Relaxed structures from a DFT study of S on Sb's site at the Sb core of the 90° Shockley partial in GaSb (F-43m)

They can include metastable forms and reference structures, such as a clean host or a free molecule. Learned potentials proposed many of the starting structures, and made any amorphous part.

The defect in the dipole's cell (Ga288SSb287), relaxed in r2SCAN:
576
Lattice="21.2393 -21.3152 0.0118 23.7565 21.3152 -0.032 0 0 17.3492" pbc="T T T"
Ga 24.59 -17.307 0.007
Sb 24.48 -14.65 0.005
Ga 26.947 -13.712 0.001
Sb 11.872 -11.125 0.011
Sb 19.426 -11.117 0.005
Sb 26.919 -11.069 0.002
Ga 21.937 -10.222 0.005
Sb 21.981 -7.559 0.01
Sb 29.437 -7.553 0.003
Ga 16.981 -6.662 -0.001
Ga 24.489 -6.659 0.008
Ga 31.931 -6.698 0.02
Ga 9.312 -6.626 0.011
Sb 31.992 -4.056 0.042
Sb 9.223 -3.958 0.014
Sb 17.108 -3.998 -0.003
Sb 24.614 -4 0.014
Ga 4.163 -3.102 0.01
Ga 19.659 -3.12 0.006
Ga 27.122 -3.092 0.008
Sb 20.009 -0.47 0.008
Sb 27.424 -0.44 0.006
Ga 1.252 0.45 0.03
Ga 22.523 0.449 -0.004
Sb 22.844 3.099 0.006
Sb 30.377 3.102 0.016
Sb 15.513 3.231 0.002
Ga 17.992 4.049 0.005
Ga 25.366 4.006 0.01
Sb 33.053 6.616 0.026
Sb 18.064 6.683 0.005
Sb 25.494 6.665 0.003
Ga 35.596 7.487 -0.017
Ga 20.549 7.56 -0.002
Ga 28.013 7.553 0.009
Sb 20.577 10.208 -0.004
Sb 28.06 10.217 -0.003
Ga 15.612 11.06 0.012
Ga 23.067 11.098 -0.01
Ga 30.578 11.102 0.005
Sb 15.591 13.699 0.04
Sb 23.037 13.753 -0.017
Sb 30.56 13.772 -0.012
Ga 25.526 14.652 -0.019
Sb 25.426 17.31 -0.028
Ga 20.449 18.159 -0.029
Ga 34.482 -3.242 0.142
Sb 3.789 -0.445 0.094
Ga 8.601 0.434 0.075
Ga 32.969 3.931 0.061
Ga 14.949 0.669 0.342
Sb 34.892 -0.651 0.48
Ga 12.659 0.661 1.342
Sb 37.558 -0.654 1.795
Sb 13.235 -3.869 2.002
Sb 11.87 3.154 2.025
Sb 18.357 -18.208 2.148
Sb 30.625 -11.091 2.148
Ga 13.178 -6.562 2.091
Ga 37.991 -3.249 2.131
Ga 15.863 -3.055 2.146
Ga 42.504 0.463 2.11
Ga 36.897 3.773 2.109
Ga 7.027 4.06 2.12
Ga 14.283 4.147 2.135
Sb 36.869 6.507 2.125
Ga 9.412 7.596 2.1
Ga 21.776 14.624 2.15
Sb 21.681 17.275 2.142
Ga 24.142 18.192 2.137
Sb 23.774 20.849 2.136
Ga 20.851 -17.304 2.164
Sb 20.733 -14.652 2.168
Sb 28.182 -14.616 2.153
Ga 15.631 -13.83 2.164
Ga 23.228 -13.761 2.169
Sb 15.641 -11.135 2.162
Sb 23.193 -11.105 2.17
Ga 33.127 -10.281 2.162
Ga 10.621 -10.178 2.184
Ga 18.163 -10.228 2.176
Ga 25.683 -10.203 2.174
Sb 33.12 -7.657 2.17
Sb 18.209 -7.552 2.186
Sb 25.716 -7.551 2.175
Sb 10.64 -7.476 2.174
Ga 20.737 -6.67 2.181
Ga 28.212 -6.667 2.169
Sb 5.467 -3.964 2.188
Sb 20.866 -4.005 2.193
Sb 28.306 -4.013 2.175
Ga 23.393 -3.101 2.183
Ga 30.799 -3.139 2.195
Ga 7.977 -3.023 2.226
Sb 31.033 -0.481 2.151
Sb 16.41 -0.436 2.248
Sb 23.681 -0.446 2.194
Ga 18.904 0.436 2.211
Ga 5.092 0.461 2.247
Ga 26.207 0.469 2.169
Sb 34.237 2.976 2.24
Sb 4.59 3.103 2.166
Sb 19.143 3.093 2.176
Sb 26.598 3.113 2.184
Ga 21.637 3.993 2.179
Ga 29.158 3.994 2.201
Sb 21.76 6.65 2.169
Sb 29.27 6.662 2.182
Sb 14.345 6.76 2.168
Ga 31.816 7.518 2.207
Ga 16.843 7.56 2.171
Ga 24.258 7.555 2.172
Sb 16.854 10.194 2.176
Sb 24.307 10.215 2.164
Sb 31.859 10.209 2.176
Ga 19.332 11.086 2.162
Ga 26.81 11.116 2.164
Sb 19.298 13.734 2.152
Sb 26.796 13.78 2.155
Ga 29.303 14.685 2.16
Ga 35.597 -6.81 2.253
Sb 35.56 -4.184 2.328
Sb 7.681 -0.357 2.413
Ga 33.525 0.386 2.492
Sb 12.671 -0.382 3.874
Ga 38.671 0.427 4.109
Ga 12.086 -2.981 4.226
Sb 41.244 -0.479 4.215
Ga 10.667 4.109 4.225
Sb 22.108 -18.206 4.336
Ga 24.587 -17.306 4.343
Sb 16.954 -14.669 4.33
Sb 24.467 -14.656 4.34
Ga 19.465 -13.774 4.337
Ga 26.948 -13.766 4.336
Sb 11.881 -11.135 4.34
Sb 19.439 -11.111 4.339
Sb 26.901 -11.119 4.338
Ga 14.39 -10.18 4.322
Ga 21.947 -10.223 4.34
Ga 29.385 -10.248 4.324
Sb 21.99 -7.562 4.343
Sb 29.383 -7.616 4.337
Sb 14.413 -7.482 4.299
Ga 31.883 -6.839 4.336
Ga 24.492 -6.659 4.343
Sb 31.881 -4.224 4.337
Sb 39.216 -4.063 4.323
Sb 24.615 -4.003 4.346
Ga 4.129 -3.112 4.342
Ga 27.12 -3.105 4.344
Sb 3.755 -0.454 4.342
Sb 27.377 -0.45 4.344
Ga 29.872 0.438 4.307
Ga 1.241 0.458 4.313
Sb 15.429 3.1 4.281
Sb 38.299 3.067 4.28
Sb 8.197 3.229 4.324
Ga 17.918 3.975 4.337
Ga 40.818 3.985 4.285
Sb 18.032 6.63 4.336
Sb 10.648 6.739 4.256
Sb 25.504 6.674 4.341
Ga 20.52 7.526 4.334
Ga 35.623 7.47 4.311
Ga 13.124 7.601 4.339
Ga 28.024 7.575 4.342
Sb 13.117 10.223 4.343
Sb 20.561 10.18 4.325
Sb 28.084 10.246 4.332
Ga 23.049 11.085 4.33
Ga 30.608 11.153 4.333
Sb 23.022 13.742 4.32
Sb 30.625 13.84 4.323
Ga 18.056 14.603 4.323
Ga 25.509 14.642 4.317
Sb 25.402 17.299 4.308
Ga 20.417 18.188 4.289
Ga 16.959 -6.622 4.354
Ga 9.397 -6.508 4.354
Sb 17.05 -3.947 4.368
Sb 9.423 -3.794 4.356
Ga 19.624 -3.097 4.36
Sb 19.971 -0.447 4.445
Ga 15.156 0.426 4.399
Ga 22.511 0.45 4.4
Sb 22.85 3.101 4.352
Sb 30.416 3.062 4.369
Ga 33.047 3.877 4.435
Ga 25.371 4.01 4.351
Sb 33.079 6.579 4.386
Ga 15.622 11.029 4.355
Sb 15.608 13.655 4.382
Ga 34.3 -3.293 4.5
Ga 8.79 0.663 4.685
Sb 33.805 -0.698 4.979
Ga 11.072 0.649 5.693
Sb 31.194 -0.656 6.309
Sb 37.697 -0.503 6.366
Ga 42.488 0.45 6.403
Sb 11.815 3.142 6.374
Ga 9.419 7.579 6.445
Sb 18.341 -18.214 6.497
Ga 20.839 -17.315 6.507
Sb 20.726 -14.658 6.512
Sb 28.177 -14.609 6.522
Ga 15.692 -13.762 6.502
Ga 23.222 -13.771 6.513
Sb 15.671 -11.088 6.49
Sb 23.185 -11.113 6.514
Sb 30.627 -11.098 6.492
Ga 10.629 -10.193 6.515
Ga 18.191 -10.208 6.507
Ga 25.675 -10.217 6.506
Ga 33.116 -10.245 6.523
Sb 25.703 -7.566 6.514
Sb 33.111 -7.619 6.532
Sb 10.643 -7.49 6.517
Sb 18.233 -7.544 6.506
Ga 20.758 -6.664 6.513
Ga 28.198 -6.701 6.511
Ga 13.175 -6.568 6.491
Sb 28.27 -4.056 6.519
Sb 5.439 -3.994 6.502
Sb 20.888 -4.005 6.514
Sb 13.225 -3.873 6.481
Ga 30.763 -3.257 6.496
Ga 37.966 -3.167 6.473
Ga 23.416 -3.103 6.522
Ga 7.937 -3.048 6.502
Sb 23.757 -0.454 6.542
Ga 26.269 0.472 6.54
Sb 4.579 3.117 6.505
Sb 19.113 3.086 6.516
Sb 26.61 3.119 6.518
Ga 14.299 4.007 6.468
Ga 21.621 3.984 6.513
Ga 29.162 4.003 6.51
Ga 37.022 3.961 6.499
Ga 7.03 4.07 6.519
Sb 21.748 6.646 6.508
Sb 36.942 6.633 6.486
Sb 14.322 6.658 6.49
Sb 29.275 6.669 6.508
Ga 16.815 7.513 6.505
Ga 24.25 7.545 6.505
Ga 31.814 7.543 6.522
Sb 16.847 10.152 6.516
Sb 24.3 10.206 6.498
Sb 31.858 10.224 6.502
Ga 19.326 11.056 6.491
Ga 26.803 11.104 6.497
Sb 19.305 13.702 6.476
Sb 26.78 13.765 6.487
Ga 21.77 14.635 6.481
Ga 29.285 14.661 6.483
Sb 21.668 17.294 6.464
Ga 24.137 18.205 6.471
Sb 23.8 20.866 6.451
Ga 35.605 -6.808 6.554
Sb 35.575 -4.182 6.604
Ga 15.818 -3.016 6.561
Sb 7.335 -0.432 6.609
Ga 18.672 0.443 6.605
Ga 4.852 0.455 6.55
Sb 34.502 3.042 6.6
Sb 16.069 -0.354 6.749
Ga 35.257 0.464 6.844
Sb 11.07 -0.414 8.203
Ga 38.894 0.411 8.541
Sb 14.45 -7.529 8.639
Sb 39.227 -4.109 8.608
Ga 11.724 -3.01 8.55
Sb 27.585 -0.452 8.636
Sb 41.385 -0.483 8.606
Ga 30.182 0.451 8.63
Sb 30.469 3.1 8.648
Ga 10.681 4.091 8.56
Sb 10.639 6.72 8.614
Ga 18.064 14.568 8.637
Sb 25.419 17.318 8.641
Ga 20.418 18.171 8.633
Sb 22.099 -18.21 8.683
Ga 24.578 -17.31 8.685
Sb 16.959 -14.657 8.679
Sb 24.475 -14.652 8.684
Ga 19.467 -13.762 8.684
Ga 26.943 -13.714 8.679
Sb 11.886 -11.123 8.692
Sb 19.44 -11.097 8.684
Sb 26.916 -11.071 8.68
Ga 14.405 -10.211 8.667
Ga 21.95 -10.21 8.685
Ga 29.409 -10.198 8.661
Sb 29.435 -7.553 8.68
Sb 21.992 -7.549 8.689
Ga 16.988 -6.656 8.679
Ga 24.502 -6.653 8.69
Ga 31.929 -6.688 8.7
Ga 9.314 -6.628 8.684
Sb 9.223 -3.959 8.687
Sb 17.115 -3.992 8.677
Sb 24.632 -3.991 8.695
Sb 31.987 -4.041 8.703
Ga 4.157 -3.098 8.682
Ga 19.668 -3.114 8.69
Ga 27.148 -3.092 8.695
Sb 20.025 -0.465 8.695
Ga 1.221 0.448 8.701
Ga 8.599 0.433 8.749
Ga 22.548 0.447 8.696
Sb 38.326 3.036 8.663
Sb 8.26 3.113 8.657
Sb 22.847 3.099 8.682
Sb 15.51 3.232 8.679
Ga 33.07 3.919 8.715
Ga 25.37 4.004 8.682
Ga 40.82 3.995 8.655
Ga 17.987 4.053 8.683
Sb 33.089 6.608 8.676
Sb 18.06 6.686 8.682
Sb 25.495 6.664 8.676
Ga 35.631 7.488 8.668
Ga 13.123 7.568 8.655
Ga 20.543 7.566 8.674
Ga 28.015 7.55 8.675
Sb 13.117 10.198 8.668
Sb 20.572 10.214 8.67
Sb 28.062 10.215 8.667
Ga 15.616 11.025 8.681
Ga 23.061 11.105 8.663
Ga 30.578 11.105 8.67
Sb 15.601 13.653 8.701
Sb 23.03 13.76 8.651
Sb 30.56 13.775 8.658
Ga 25.52 14.659 8.654
Ga 34.498 -3.263 8.822
Sb 3.768 -0.443 8.767
Ga 14.943 0.67 9.02
Sb 35.006 -0.677 9.238
Ga 12.654 0.661 10.018
Sb 37.646 -0.683 10.62
Sb 13.235 -3.868 10.678
Sb 11.868 3.154 10.701
Sb 28.183 -14.611 10.83
Sb 15.646 -11.132 10.845
Sb 30.624 -11.082 10.829
Ga 33.119 -10.254 10.848
Sb 10.64 -7.476 10.849
Ga 13.179 -6.561 10.768
Ga 38.018 -3.295 10.789
Ga 15.863 -3.054 10.821
Ga 26.351 0.452 10.837
Ga 42.494 0.455 10.802
Sb 4.59 3.105 10.839
Sb 26.628 3.108 10.839
Ga 36.895 3.772 10.848
Ga 29.187 3.973 10.837
Ga 7.026 4.063 10.795
Ga 14.28 4.147 10.812
Sb 36.88 6.507 10.836
Sb 29.284 6.649 10.834
Sb 21.758 6.655 10.842
Sb 14.345 6.76 10.847
Ga 31.823 7.527 10.848
Ga 9.411 7.603 10.779
Ga 24.257 7.558 10.842
Sb 24.306 10.218 10.833
Sb 31.86 10.215 10.834
Ga 19.33 11.089 10.839
Ga 26.81 11.116 10.833
Sb 19.295 13.737 10.83
Sb 26.793 13.78 10.825
Ga 21.773 14.625 10.821
Ga 29.302 14.684 10.831
Sb 21.676 17.275 10.796
Ga 24.136 18.193 10.807
Sb 23.768 20.85 10.826
Sb 18.352 -18.214 10.854
Ga 20.847 -17.306 10.857
Sb 20.733 -14.652 10.851
Ga 15.637 -13.827 10.852
Ga 23.229 -13.758 10.851
Sb 23.199 -11.101 10.85
Ga 10.624 -10.177 10.859
Ga 18.168 -10.224 10.856
Ga 25.691 -10.194 10.854
Sb 33.114 -7.625 10.863
Sb 18.217 -7.547 10.865
Sb 25.733 -7.541 10.857
Ga 35.613 -6.852 10.902
Ga 20.747 -6.664 10.861
Ga 28.23 -6.65 10.852
Sb 5.464 -3.965 10.859
Sb 20.885 -3.998 10.872
Sb 28.345 -3.995 10.863
Ga 23.418 -3.094 10.866
Ga 30.847 -3.121 10.886
Ga 7.974 -3.023 10.898
Sb 31.192 -0.477 10.884
Sb 16.408 -0.435 10.922
Sb 23.776 -0.445 10.862
Ga 18.9 0.44 10.885
Ga 5.087 0.461 10.916
Sb 34.244 3.006 10.928
Sb 19.142 3.097 10.852
Ga 21.637 3.998 10.851
Ga 16.842 7.561 10.852
Sb 16.853 10.194 10.859
Sb 35.6 -4.246 10.981
Sb 7.677 -0.358 11.084
Ga 33.666 0.402 11.233
Sb 12.669 -0.383 12.547
Ga 12.083 -2.982 12.899
Sb 41.285 -0.508 12.944
Ga 10.668 4.113 12.9
Sb 10.651 6.744 12.931
Sb 22.124 -18.204 13.015
Ga 24.6 -17.296 13.02
Sb 16.926 -14.72 13.015
Sb 24.482 -14.643 13.017
Ga 19.441 -13.8 13.018
Ga 26.961 -13.741 13.014
Sb 11.879 -11.128 13.022
Sb 19.431 -11.13 13.017
Sb 26.927 -11.088 13.017
Ga 14.387 -10.18 13.001
Ga 21.942 -10.228 13.018
Ga 29.411 -10.192 13.004
Sb 21.997 -7.564 13.021
Sb 14.413 -7.482 12.976
Sb 29.44 -7.548 13.021
Ga 24.504 -6.651 13.023
Ga 31.933 -6.689 13.031
Ga 16.958 -6.622 13.029
Ga 9.394 -6.507 13.026
Sb 39.251 -4.062 12.993
Sb 24.647 -3.993 13.028
Sb 32.011 -4.049 13.049
Sb 17.052 -3.947 13.041
Sb 9.419 -3.794 13.028
Ga 4.127 -3.116 13.016
Ga 19.626 -3.095 13.03
Ga 27.162 -3.087 13.037
Sb 3.764 -0.456 13.017
Sb 27.51 -0.44 13.048
Ga 38.667 0.255 13.021
Ga 22.536 0.448 13.043
Ga 1.256 0.459 12.989
Sb 38.232 2.928 13.039
Sb 15.431 3.099 12.955
Sb 22.86 3.101 13.014
Sb 30.409 3.105 13.039
Sb 8.199 3.231 12.997
Ga 40.757 3.917 12.992
Ga 17.918 3.979 13.013
Ga 25.385 4.005 13.009
Sb 18.033 6.634 13.016
Sb 33.061 6.633 13.041
Sb 25.509 6.67 13.004
Ga 20.521 7.529 13.009
Ga 35.611 7.482 12.994
Ga 13.125 7.61 13.014
Ga 28.031 7.565 13
Sb 13.12 10.235 13.017
Sb 20.561 10.183 13.001
Sb 28.086 10.238 12.996
Ga 15.624 11.043 13.039
Ga 23.05 11.084 13.002
Ga 30.608 11.147 13.001
Sb 23.022 13.74 12.99
Sb 30.623 13.836 12.993
Ga 18.059 14.603 13.01
Ga 25.511 14.638 12.99
Sb 25.4 17.295 12.978
Ga 20.457 18.169 12.97
Ga 34.464 -3.113 13.099
Sb 19.987 -0.446 13.103
Ga 15.152 0.426 13.071
Ga 30.053 0.459 13.077
Ga 32.992 3.958 13.081
Sb 15.609 13.67 13.066
Sb 35.099 -0.567 13.196
Ga 8.791 0.664 13.357
Ga 11.073 0.651 14.367
Sb 11.816 3.143 15.047
S 37.95 -0.714 15.116
Ga 42.544 0.435 15.091
Ga 14.301 4.007 15.14
Ga 9.431 7.6 15.118
Sb 21.685 17.273 15.148
Sb 23.841 20.859 15.137
Sb 18.358 -18.235 15.172
Ga 20.85 -17.314 15.181
Sb 20.729 -14.659 15.186
Sb 28.189 -14.597 15.196
Ga 15.633 -13.825 15.175
Ga 23.227 -13.762 15.187
Sb 15.644 -11.134 15.163
Sb 23.196 -11.103 15.188
Sb 30.647 -11.072 15.164
Ga 10.62 -10.183 15.189
Ga 18.166 -10.236 15.18
Ga 25.689 -10.193 15.18
Ga 33.134 -10.2 15.191
Sb 18.221 -7.564 15.178
Sb 33.151 -7.564 15.201
Sb 10.637 -7.483 15.191
Sb 25.732 -7.537 15.19
Ga 20.746 -6.676 15.183
Ga 35.641 -6.708 15.234
Ga 13.172 -6.566 15.164
Ga 28.231 -6.642 15.189
Sb 5.439 -4 15.175
Sb 20.882 -4.014 15.182
Sb 28.355 -3.987 15.207
Sb 13.222 -3.871 15.153
Ga 7.936 -3.05 15.176
Ga 23.411 -3.107 15.187
Ga 30.861 -3.1 15.216
Ga 38.081 -3.1 15.162
Ga 15.816 -3.016 15.232
Sb 23.748 -0.457 15.195
Ga 4.863 0.459 15.223
Ga 26.256 0.473 15.182
Sb 4.593 3.122 15.179
Sb 19.119 3.085 15.186
Sb 26.599 3.12 15.189
Ga 36.857 3.833 15.175
Ga 21.629 3.982 15.179
Ga 29.144 4.017 15.193
Ga 7.041 4.08 15.192
Sb 36.868 6.544 15.165
Sb 21.753 6.644 15.178
Sb 14.326 6.657 15.16
Sb 29.264 6.679 15.184
Ga 16.815 7.523 15.185
Ga 24.257 7.541 15.174
Ga 31.801 7.551 15.202
Sb 16.845 10.164 15.2
Sb 24.303 10.202 15.169
Sb 31.851 10.23 15.18
Ga 19.328 11.056 15.171
Ga 26.807 11.096 15.167
Sb 19.308 13.703 15.159
Sb 26.782 13.759 15.158
Ga 21.78 14.62 15.161
Ga 29.288 14.654 15.157
Ga 24.149 18.196 15.151
Sb 35.637 -4.066 15.264
Sb 31.296 -0.469 15.258
Sb 7.342 -0.433 15.283
Ga 18.674 0.442 15.264
Sb 34.249 3.006 15.262
Sb 16.071 -0.354 15.416
Ga 33.923 0.337 15.361
Sb 11.072 -0.413 16.877
Ga 38.877 0.279 17.06
Ga 11.724 -3.009 17.225
Ga 10.684 4.093 17.233
Sb 16.932 -14.696 17.344
Ga 14.393 -10.22 17.334
Ga 29.412 -10.197 17.332
Sb 14.444 -7.536 17.31
Sb 39.247 -4.091 17.323
Sb 41.403 -0.502 17.264
Ga 29.945 0.466 17.308
Sb 38.286 2.927 17.257
Sb 8.264 3.114 17.331
Ga 40.779 3.948 17.298
Sb 10.644 6.723 17.284
Ga 13.129 7.57 17.322
Sb 13.124 10.201 17.328
Ga 18.064 14.579 17.315
Sb 22.114 -18.211 17.353
Ga 19.446 -13.785 17.352
